derived from HSE06 under pressure (with r2SCAN's cells and pressures) run on CoRhS₃ (No. 148) finished: fall in the excess of the least direct HSE06 gap over the band gap for 1% more volume = 3 meV